First-principles data

DFT-r2SCAN run on MgMnP [Pnma, no. 62] finished: ρλ along the worst axis = 45.9 ×10⁻¹⁶ Ω m²
DFT-r2SCAN run on ZrTi2Ru [Immm] finished: ρλ along the worst axis = 13.2 ×10⁻¹⁶ Ω m²
DFT-r2SCAN run on AgGa5Al4 [C2/m] finished: ρλ along the worst axis = 17.1 ×10⁻¹⁶ Ω m²
DFT-r2SCAN run on CrFe₂Pt [I4/mmm, no. 139] finished: ρλ along the worst axis = 10.8 ×10⁻¹⁶ Ω m², transport spin polarization Pt = -3 %
DFT-r2SCAN run on FeAu₅ [C2/m, no. 12] finished: ρλ along the worst axis = 17.9 ×10⁻¹⁶ Ω m²
DFT-r2SCAN run on Sc4CoRh2Ga [R-3m] finished: ρλ along the worst axis = 47.5 ×10⁻¹⁶ Ω m²
DFT-r2SCAN run on Sc₂Au₂Al [P4/mbm, no. 127] finished: ρλ along the worst axis = 21.2 ×10⁻¹⁶ Ω m²
DFT-r2SCAN run on Ca₂InSn [P4/mmm, no. 123] finished: ρλ along the worst axis = 24.4 ×10⁻¹⁶ Ω m²
DFT-r2SCAN run on LaMgPt₂Al [I4̄m2, no. 119] finished: ρλ along the worst axis = 20.4 ×10⁻¹⁶ Ω m²
DFT-r2SCAN run on Sr₃PdP₄ [Immm, no. 71] finished: ρλ along the worst axis = 233 ×10⁻¹⁶ Ω m²
DFT-r2SCAN run on Zr₅Si₂Te [I4/mcm, no. 140] finished: ρλ along the worst axis = 22.7 ×10⁻¹⁶ Ω m²
DFT-r2SCAN run on BaMg₄Zn₉ [I4/mcm, no. 140] finished: ρλ along the worst axis = 37.8 ×10⁻¹⁶ Ω m²
r²SCAN+U run on Nb₉MoO₂₅ [C2, no. 5] finished: ρλ along the worst axis = 335 ×10⁻¹⁶ Ω m², transport spin polarization Pt = 27 %
DFT-r2SCAN run on Zr3Ge [P42/n] finished: ρλ along the worst axis = 39.0 ×10⁻¹⁶ Ω m²
DFT-r2SCAN run on Sr₂Au₆Zn₃ [R3̄c, no. 167] finished: ρλ along the worst axis = 18.8 ×10⁻¹⁶ Ω m²
DFT-r2SCAN run on Sr₂RhPtIn₄ [Amm2, no. 38] finished: ρλ along the worst axis = 26.3 ×10⁻¹⁶ Ω m²
DFT-r2SCAN run on La₂Ag₄Zn₃Al [P4̄m2, no. 115] finished: ρλ along the worst axis = 24.0 ×10⁻¹⁶ Ω m²
DFT-r2SCAN run on TiMoSn [I4/mmm] finished: ρλ along the worst axis = 627 ×10⁻¹⁶ Ω m²
DFT-r2SCAN run on Sc2Pd8P [Immm] finished: ρλ along the worst axis = 34.5 ×10⁻¹⁶ Ω m²
DFT-r2SCAN run on YZn₃Ga₂ [Immm, no. 71] finished: ρλ along the worst axis = 34.6 ×10⁻¹⁶ Ω m²
DFT-r2SCAN run on Ca₇Si₃N₂ [P2/m, no. 10] finished: ρλ along the worst axis = 300 ×10⁻¹⁶ Ω m²
DFT-r2SCAN run on CrMn6SnN2 [P4/mmm] finished: ρλ along the worst axis = 24.9 ×10⁻¹⁶ Ω m², transport spin polarization Pt = 26 %
DFT-r2SCAN run on TiMn₂B₂ [I4/mmm, no. 139] finished: ρλ along the worst axis = 16.6 ×10⁻¹⁶ Ω m²
DFT-r2SCAN run on Mg₂InGa₈ [P4/mmm, no. 123] finished: ρλ along the worst axis = 12.0 ×10⁻¹⁶ Ω m²